Within PBEsol at r2SCAN's lattice, the nitrogen-antimony pair (N_{Si}–Sb_{Si}) in c-Si (charge 0, C3v symmetry, local vibrational mode: the only one, 2-fold degenerate) is found to have a harmonic wavenumber (64-site cell, one k-point) of 685 cm-1.
The band of the Hf-O stretch of OH bonded to Hf (the 3rd highest in wavenumber of 3 such; 2 modes per cell) at the reacting site before the step Hf-O-H* + ZrCl4 → Hf-O-ZrCl3* + HCl (earlier: HfCl4 binds at O-H and loses Cl as HCl, then H2O replaces the grafted group's Cl with OH, releasing HCl (three times)) on α-cristobalite SiO2(101) with 4.9 single silanols per nm² (1.6 nm² cell) was studied in rev-vdW-DF2 (remark: such values missed their lab check in r2SCAN+rVV10), where its harmonic wavenumber (intensity-weighted mean) equals 531 cm-1.
The band of the C-H stretch of CH3 bonded to N (mixed with the symmetric C-H stretch of CH3 bonded to N; the 3rd highest in wavenumber of 3 such; 2 modes per cell) at the reacting site after the step N-H* + HfCp(NMe2)3 → N-Hf(C5H5)(NMe2)2* + HNMe2 on β-Si3N4(0001) with 6.0 NH2 and 6.0 NH per nm² (1.5 nm² cell) was studied in DFT (PBEsol) (remark: such values missed their lab check in r2SCAN+rVV10; the product may have lower forms), where its harmonic wavenumber (intensity-weighted mean) equals 2846 cm-1.
The carbon-magnesium pair (C_{O}–Mg_{Hf}) in monoclinic HfO₂ [P2₁/c] (charge +2, at a 3-fold site of O, C1 symmetry, local vibrational mode: the 3rd highest of 3) was studied in RPBE at r2SCAN's lattice (remark: its lab check passed, but had no case like this; may lie within the host's longitudinal optical band), where its harmonic wavenumber equals 808 cm-1.
Within rev-vdW-DF2, the band of the bend of OH bonded to two Al and Hf (the higher in wavenumber of 2 such; one mode per cell) at the reacting site after the step O-H* + HfI4 → O-HfI3* + HI on α-Al₂O₃(0001) (hydroxylated, bridging OH: 15.3 nm⁻²) (simulation cell of 1.4 nm²) (remark: such values missed their lab check in r2SCAN+rVV10; the product may have lower forms) is found to have a harmonic wavenumber of 1104 cm-1.
The band of the Si-H stretch of SiH bonded to three C (one mode per cell) at the reacting site before the step H* + H* → H2(g) (at an atom of a step's edge and the lower terrace's nearest (C-H and Si-H); with very narrow terraces) on bilayer-stepped 4H-SiC(0001) surface covered with adsorbed hydrogen (simulation cell of 2.6 nm²) was studied in rev-vdW-DF2, where its harmonic wavenumber equals 2097 cm-1.